First-principles data

- Al3PtTi2 in #194, neutral antisite Al on the Pt sublattice (Al_Pt), 36-atom host supercell: GGA-PBEsol (remark: doubtful) net μ_spin per cell 3.726 μ_B
- Cd3Se2Te in #44, (010) slab, thickness t = 13.2 Å: DFT-LDA (remark: doubtful: it includes the strain energy of another functional's geometry) surface energy 0.48 J/m^2
- ordered HfTaS2.5Se1.5 in #156, neutral Se vacancy defect (Vac_Se) (site 1 of 3), 36-atom host supercell: optB88-vdW (remark: doubtful: the cell's symmetry or starting geometry may have kept it from a lower structure) density of electronic states g(E) within roughly 0.4 eV on either side of the Fermi level 0.490 states/eV per atom
- Ga6NAs4Sb in Cm, neutral Ga interstitial, 36-atom cell: MS-B86bl density of electronic states g(E) within roughly 0.4 eV on either side of the Fermi level 0.137 states/eV per atom